Calculated properties

Calculations on C14H10N4Te4 [P-1] (at 1 GPa) with PBEsol+D3(BJ) yield a calculated energy gap of 0.00 eV.